Simulation summary

Calculations on a complex of a fluorine-on-oxygen substitution and a silicon-on-germanium substitution (F_O–Si_Ge) in α-quartz GeO2 (charge +1, C1 symmetry, atom: the defect's F, with 1 Si, 6 O and 1 Ge as neighbours) with r2SCAN yield an Einstein frequency along the stiffest axis (all other atoms fixed) of 696 1/cm, a middle principal Einstein frequency of the atom with the rest of the lattice held fixed of 233 1/cm and an Einstein wavenumber along the softest principal axis (all other atoms fixed) of 214 1/cm.

With r2SCAN on HSE06 geometries, we obtain for a complex of an aluminum-on-boron substitution and a beryllium-on-boron substitution (Al_B–Be_B) in h-BN in P63/mmc (at the measured lattice, charge +1, spin 1, about C1 symmetry, nucleus: N with 1 B at 1.42 Å, 1 Be at 1.58 Å and 1 Al at 1.79 Å, with the most spin) a quadrupolar coupling constant CQ for nitrogen-14 of 4.64 MHz and a net unpaired spin inside the atomic Voronoi polyhedron of 0.658 electrons.

Calculations on Ga on Al's site next to N on O's site in alpha-Al2O3 in R-3c (charge +2, spin 1/2, about C1 symmetry, nucleus: O with 3 Al at 1.87 to 2.06 Å and 1 Ga at 2.01 Å, 2.54 Å from the atom with the most spin) with PBEsol on HSE06 geometries yield an isotropic hyperfine parameter a for ¹⁷O of -5.01 MHz, an anisotropic part b of the ¹⁷O hyperfine interaction (A∥ = a_iso + 2b) of -9.77 MHz, a quadrupolar coupling constant χ of oxygen-17 of 2.17 MHz and a net unpaired spin inside the atomic Voronoi polyhedron of 0.060 electrons.

Calculations on an In atom (bonded to 5 O; 3.54 Å from the defect) at interstitial H (charge -1; as H on metal; nearest metals Ga at 1.7 Å, Zn at 1.7 Å, Ga at 2.4 Å, In at 2.9 Å and In at 2.9 Å) in amorphous In-Ga-Zn oxide (In:Ga:Zn = 3:2:1) with r2SCAN (remark: such values missed their lab check, which had only other elements; a learned potential made the glass; usually not the lowest form at this charge) yield a C_Q(¹¹⁵In) of 267 MHz and a η (EFG) of 0.85.

Calculations on an In atom (with a share of the trapped electrons; neighbours O at 2.10, 2.22, 2.24, 2.37 and 2.45 Å; nearest metal In at 2.82 Å; 2.13 Å from the defect) at an O vacancy holding one H (charge -1; as H on metal; the missing O was bonded to 2 In and 2 Zn; nearest metals In at 1.7 Å, In at 2.1 Å, Zn at 2.3 Å, Zn at 2.3 Å and In at 3.2 Å) in amorphous InGaZnO_x (In/Ga/Zn molar ratio 4/2/3) with HSE06 ΔSCF on r2SCAN geometries (remark: not checked against measurements; a learned potential made the glass; metals trap two of the electrons, and in HSE06 such forms are almost never as stable as charge +1; without the cell's charged background, about 0.2 eV higher per unit of positive charge) yield an EB(In 3d) − ⟨EB(In 3d, defect-free film)⟩ of -0.26 eV.

With r2SCAN-D4//ωB97X-D3(BJ), we obtain for the reactant complex of the gas-phase abstraction Pt(acac)2 + NH2 → Pt(CH3C(O)CHC(CH2)O)(acac) + NH3 (doublet; acac: acetylacetonate) (remark: not checked against measurements) an enthalpy minus the summed enthalpies of the isolated reactants, all at 298 K of -15.5 kJ/mol.

Calculations on a complex of a silicon-on-arsenic substitution and a tin-on-gallium substitution (Si_As–Sn_Ga) in GaAs (charge 0, C3v symmetry, local vibrational mode: the highest of 2, 2-fold degenerate) with r2SCAN yield a ²⁸Si→³⁰Si isotope shift of the harmonic frequency for the defect's Si atom of -10.6 1/cm.

With r2SCAN, we obtain for the F-43m phase of SiGe with S-for-Si substitution at 6.25% of the Si positions (doping level 1.5×10²¹ cm⁻³) (ordered alloy, periodic array of neutral dopants, at the undoped r2SCAN lattice, a competing form, site symmetry 3m) (remark: not checked against measurements) a relative energy ΔE with respect to the lowest-energy configuration of site symmetry -43m of 0.20 eV, an average S nearest-neighbor distance of 2.579 angstrom, a shortest nearest-neighbour bond length at the sulfur atom of 2.388 angstrom, a largest first-shell S–neighbor separation of 3.153 angstrom and a distance of S from the ideal lattice position of 0.96 angstrom.

With RPBE//rev-vdW-DF2, we obtain for the reaction Si2H6* → 2 SiH3* on Si-terminated C54-TiSi2(111) precovered with 5.9 I per nm² (supercell area of 1.36 nm²) (remark: the layer has a lower arrangement that the search missed; the saddle has no imaginary mode on a rigid slab; the surface itself rearranges; the layer rearranges into a higher form than its reference, and a lower one may exist; the reactant is unbound in this method, so this means little) an ETS − EIS, with the adsorbed reactant as initial state of 1.98 eV.

With r2SCAN+rVV10, we obtain for the etch step H2O2(g) → H2O (near the surface, with no covalent bond to it) + O (on the site's neighbour Si and a further Si), with the surface's Si-Si and As-Si parted (the first reaction of H2O2 near the Si-Si back bond of (*Si)2(*SiH)SiH; doped with As; As in place of a subsurface Si, two bonds from the site) on Si(100)-2×1 with the dangling bond of every dimer atom saturated by one H (cell area 1.18 nm²) (remark: a state is metallic, and so sensitive to the k-mesh) a scissile O–O bond length in the transition-state geometry of 1.61 angstrom and a ν_imag(TS) (lower bound) of 710 1/cm.

Calculations on a complex of a scandium-on-gallium substitution and a hydrogen interstitial (Sc_Ga–H_i) in GaN (charge +1, atom: Sc with 4 N at 2.04 to 2.15 Å, part of the defect) with PBEsol ΔSCF on r2SCAN geometries (remark: such values missed their lab check, which had only other elements) yield a Sc 2p XPS chemical shift vs. Sc on the Ga site (q = 0) of 0.96 eV.

Calculations on a complex of a fluorine-on-oxygen substitution and a phosphorus-on-silicon substitution (F_O–P_Si) in zircon (ZrSiO4) (charge -1, spin 1/2, about C1 symmetry, nucleus: Zr with 1 F at 2.10 Å and 7 O at 2.17 to 2.33 Å, 3.47 Å from the atom with the most spin) with DD-PBE0 on HSE06 geometries (remark: this charge is never the stable one) yield a net unpaired spin inside the atomic Voronoi polyhedron of 0.251 electrons.

With r2SCAN, we obtain for Mg at the Σ3(111)[1-10] coherent twin boundary in fcc Cu (number of solute atoms per unit GB area = 1.51 nm⁻²) (remark: this method missed its lab check; the solute's site lies off the boundary plane) a segregation energy at the most stable site, relative to the most stable site in bulk Cu (negative = bound) of 0.00 eV.

With HSE06, we obtain for substitutional Si on an Ga site near the amorphous SiO2/amorphous InGaZnO4 interface (0.7 Å into the amorphous InGaZnO4 from interface 2, at a site bonded to 4 O, Fermi level at the VBM of amorphous InGaZnO4, against Si and α-Ga) (remark: one site in one model; a hybrid's energy for a metal is a doubtful reference; not checked against measurements) a ΔEf, charge state +1 of -4.45 eV.

With LAK on r2SCAN geometries, we obtain for a Zn atom (neighbours O at 1.96, 1.97 and 2.06 Å; H at 1.82 Å; nearest metal Ga at 2.97 Å; 1.82 Å from the defect) at an O vacancy with one H 2.5 Å away (charge -1; as H on metal; the missing O was bonded to 2 In, 1 Ga and 1 Zn; the metals nearest to the vacant site are In at 1.6 Å, Ga at 1.7 Å, Zn at 2.3 Å, In at 2.6 Å and In at 3.5 Å) in amorphous In-Ga-Zn oxide (In:Ga:Zn = 2:3:1) (remark: such values missed their lab check; a learned potential made the glass; metals trap two of the electrons, and in HSE06 such forms are almost never as stable as charge +1) a ⁶⁷Zn C_Q of 49.7 MHz and a η (EFG) of 0.38.

Calculations on the reaction C2H2(g) → C2H2* (addition to dangling bonds; one C atom bonds to the bare site) at a bare Si atom on otherwise H-covered 2×1 surface of 3C-SiC(001) (neighbouring Si site occupied by H, cell area 1.52 nm²) with transition-state theory on r2SCAN+rVV10 (remark: this method missed its lab check on barriers) yield a log10 of the reaction rate per free site in s⁻¹ from the gas at 1 Torr and 1100 °C of 4.1, a log10 of the reaction rate per free site in s⁻¹ from the gas at 1 Torr and 1350 °C of 4.1 and a log10 of the reaction rate per free site in s⁻¹ from the gas at 1 Torr and 1600 °C of 4.2.